Q: What does r2SCAN give for sodium germanate (space group No. 36)?
A: The electronic permittivity is 2.58, the lowest optical vibration at Γ is 138 cm⁻¹, the highest vibration at Γ, with the longitudinal shift is 857 cm⁻¹, the lowest polar vibration is 178 cm⁻¹ and the static birefringence is 0.56.

Task: estimate the HSE06 result for Hg2Ge2O5 (space group C2).
Answer: electronic permittivity 3.15, lowest optical vibration at Γ 40 cm⁻¹ and highest vibration at Γ, with the longitudinal shift 936 cm⁻¹

Task: estimate the r2SCAN result for Li₂Ca₂(CO₃)₃ (space group No. 38).
Answer: theoretical band gap 5.62 eV

Q: What does r2SCAN, for the best-conducting or the mean polarisation give for K₃NaB₃N₃ (space group No. 143)?
A: The photon energy at which transitions between bands give an ε2 of 1 for the best-conducting or the mean polarisation is 5.38 eV and the energy of the lowest plasmon for the best-conducting or the mean polarisation is 3.00 eV.

Q: What does r2SCAN give for K₂AlHF₄ (space group No. 123)?
A: The net magnetic moment is 0.00 μB/atom.

Q: What does an optimally tuned hybrid (PBE-based, with a spin-orbit correction) give for Cs₂HgPdBr₆ (space group No. 139)?
A: The theoretical excess of the least direct gap over the band gap, by the optimally tuned hybrid is 0.19 eV.

Q: What does optB86b-vdW give for MgInS₂Br (space group No. 166)?
A: The net magnetic moment is 0.00 μB/atom.

Task: estimate the r2SCAN, averaged at 300 K result for NaCdP (space group No. 62).
Answer: mean hole mass 0.62 mₑ